## ZnPtPdLa2 [P21/m, no. 11]
r²SCAN results
interband ε_2 at 3 eV: 13
interband ε_2 at 5 eV: 7.2

## Au2Ca5Ge [I4/mcm, no. 140]
r²SCAN results
interband ε_2 at 0.5 eV: 84
interband ε_2 at 0.75 eV: 42
interband ε_2 at 1 eV: 25
interband ε_2 at 1.25 eV: 14
interband ε_2 at 1.5 eV: 11
interband ε_2 at 2 eV: 16

## Zr6O [P-31m, no. 162]
r²SCAN results
interband ε_2 at 3 eV: 15
interband ε_2 at 5 eV: 8.1

## Ru3La4C5 [C2/m, no. 12]
r²SCAN results
interband ε_2 at 3 eV: 11
interband ε_2 at 5 eV: 6.7

## BaCo2Ga3Al6 [P6/mmm]
r²SCAN results
interband ε_2 at 3 eV: 22
interband ε_2 at 5 eV: 7.6

## Sc5Bi [Cmmm]
r²SCAN results
interband ε_2 at 3 eV: 13
interband ε_2 at 5 eV: 7.1

## Y3AgAl3Sn2 [P-62m]
r²SCAN results
interband ε_2 at 3 eV: 16
interband ε_2 at 5 eV: 6.6

## Al4NiCa [Cmcm, no. 63]
r²SCAN results
interband ε_2 at 3 eV: 16
interband ε_2 at 5 eV: 5.6